r²SCAN predicts that GaAl3O6 [R32] (remark: doubtful: it includes the strain energy of another functional's geometry) has a relative energy vs. R3 ordering of 7.715 meV atom⁻¹.